Within PET-OMat-S (machine-learned potential), Zn<sub>4</sub>CdSe<sub>4</sub>Te (R3m) ((0001)-plane biaxial strain: -1%) is found to have a ΔE vs. the undeformed cell of 1.485 meV per atom and a direction-averaged in-plane stress σ<sub>ip</sub> (positive for tension) of -0.922 GPa.

MoSnPtTe<sub>6</sub> (P3m1) was studied in rev-vdW-DF2, where its N(E) within ~0.2 eV of E<sub>F</sub> equals 0.750 states/eV per atom.

C26H8Br2F14N2O4 (P-1) was studied in r2SCAN+D3(BJ), where its bulk elastic modulus equals 11 GPa.

Within HSEsol, Sc2FeAl4Sn2 (I4/mmm) (remark: without LO-TO splitting) is found to have a highest-frequency Γ mode without LO–TO splitting of 425 cm-1.

Ni3Au2Zn3 (P-4m2) (+1.5% uniaxial strain along [001], other dimensions held) was studied in CHGNet 0.3.0 (machine-learned potential), where its ΔE vs. the undeformed cell equals 1.378 meV per atom and its uniaxial stress (tension positive) equals 2.030 GPa.

Within AM05, ordered ZrSi<sub>1.5</sub>Ge<sub>0.5</sub> (Amm2) (remark: doubtful: it includes the strain energy of another functional's geometry) is found to have an E<sub>form</sub> of -0.74 eV/atom.

Sn<sub>4</sub>Ag<sub>3</sub>Ni<sub>5</sub>Zr<sub>4</sub> (P-43m) was studied in DFT-HSE06, where its calculated energy gap equals 0.00 eV.

Within DFT-r2SCAN, Sn<sub>2</sub>Zr<sub>2</sub>S<sub>7</sub>Se (Cm) is found to have an electron band mass of 0.32 mₑ.